First-principles data

symmetric Σ5 [001] tilt grain boundary on the (210) plane of CsCl-type RuAl containing Mo in place of Al, 0.84 solute atoms per nm²
functional: RPBE
remark: not checked against measurements; the solute's site lies off the boundary plane
segregation energy from the same sort of site in bulk RuAl (negative if bound) (most stable site): -0.05 eV